Calculated properties

According to optB88-vdW, Cs2AgSbCl6 double perovskite [Fm-3m] has a calculated smallest direct gap of 2.358 eV.